Computed values

We ran DFT-r2SCAN on trigonal BaSi2 (P-3m1) (+3.6% shear strain between [0001] and [1-100]) and found that its density of states within about 0.2 eV of the Fermi level is 0.282 states/eV per atom, its mean Fermi velocity is 5.679 10⁵ m/s, its Drude plasma energy (mean over directions) is 3.422 eV, its resistivity times mean free path, ρλ (mean over directions) is 28.27 10⁻¹⁶ Ω m², its energy relative to the unstrained cell is 5.198 meV/atom and its shear stress is 1.779 GPa.

When monoclinic Al₂In₆Sb₅As₃ (No. 8) is calculated with DFT-HSE06, the mean electron mass is 0.04 electron masses.

We ran DFT-PBEsol on rhombohedral BSiPN₄ (No. 146) and found that its elastic constant C13 is 110.5 GPa, its elastic constant C33 is 356.6 GPa, its elastic constant C44 is 36.61 GPa, its Poisson's ratio (Hill average) is 0.320, its longitudinal speed of sound in a polycrystal is 11.42 km/s and its transverse speed of sound in a polycrystal is 5.873 km/s.

We ran PBEsol+DMFT on half-Heusler SnRhNb and found that its largest lasting moment of a d shell in the paramagnet is 0.060 μB and its largest instantaneous moment of a d shell is 1.741 μB.

We ran DFT-PBEsol on hexagonal Y₄C₂SSe (No. 187) and found that its density of states within about 0.2 eV of the Fermi level is 0.068 states/eV per atom, its shear modulus (Hill average) is 74.47 GPa, its Young's modulus (Hill average) is 181.9 GPa, its elastic constant C11 is 202.2 GPa, its elastic constant C12 is 61.59 GPa and its elastic constant C13 is 56.58 GPa.

We ran DFT-r2SCAN on orthorhombic Ta₃Ru intermetallic (No. 63) and found that its density of states within about 0.2 eV of the Fermi level is 0.459 states/eV per atom.

We ran DFT-HSE06 on cubic ordered Mg₀.₂₅Zn₀.₇₅Te (No. 215) and found that its energy of formation is -0.71 eV per atom.

We ran DFT-PBEsol on ZrTiCSe (P-6m2) and found that its volume is 14.5 Å³ per atom.

When cubic TiIrZnCu intermetallic (No. 216) is calculated with HSE12s, the volume is 14.0 Å³ per atom.

When cubic Rh₃Ga intermetallic (No. 221) is calculated with MACE-MPA-0 (machine-learned potential), the lowest optical phonon at the zone centre (negative if imaginary) is 118.5 cm⁻¹.

When HgBe4Se4Te (Imm2) is calculated with PET-OMAD-S (machine-learned potential), the shear modulus (Hill average) is 36.61 GPa, the Young's modulus (Hill average) is 92.81 GPa, the Poisson's ratio (Hill average) is 0.268, the longitudinal speed of sound in a polycrystal is 4.515 km/s, the transverse speed of sound in a polycrystal is 2.543 km/s and the elastic Debye temperature is 310.6 K.

When tetragonal WNi₃Ga₂ intermetallic (No. 123) is calculated with TPSS, the energy of formation is -0.27 eV per atom.

When tetragonal Rb₂TeBr₄I₂ (No. 87) is calculated with HISS, the mean electron mass is 0.52 electron masses.

We ran PBEsol+U on tetragonal thallium manganese tin telluride (Tl₂MnSnTe₄) (No. 121) and found that its largest spin moment on one atom is 4.532 μB.

When rhombohedral cesium potassium indium chloride (CsKIn₂Cl₆) (No. 146) is calculated with WC, the mean electron mass is 0.46 electron masses.

When orthorhombic Ir₃Au intermetallic (No. 65) (same cell size and shape as Pt₃Au) is calculated with optB88-vdW (remark: doubtful), the mean Fermi velocity is 3.029 10⁵ m/s.